- ZrCuGeAs (space group P4/nmm), (100) surface, 7.4 Å film: HSE06 work function 4.6 eV
- Hg2AgBSe4 (space group I-4, no. 82), (100) surface, 11.5 Å slab: LDA electron affinity 5.0 eV
- Al5PtRh4 (space group P4/mmm, no. 123), (110) surface, 8.3 Å slab: HSE06 calculated band gap 0.0 eV
- TiZr2Se3Te3 (space group Cm, no. 8), ultrathin sheet, 1 layer thick: HSE06+D3(BJ) (remark: doubtful: it includes the strain energy of another functional's geometry) energy of formation -1.0 eV per atom
- HgAg2SiSSe3 (space group Cm, no. 8), substitutional As impurity at the S site, sublattice concentration 1/4: LDA substitution energy 1.5 eV
- NiY2Si2 (space group C2/m, no. 12): HSE06 density of states within about 0.2 eV of the Fermi level 0.570 states/eV per atom
- Pb5SSe4 (space group I4/m): HSE06 mean electron mass 0.15 electron masses
- Y2La3 (space group R-3m, no. 166), (10-11) surface, 9.3 Å slab: r2SCAN mean distance to the nearest neighbour 3.490 Å, distance between the film's outermost nuclei 8.479 Å, shortest distance between two atoms 3.433 Å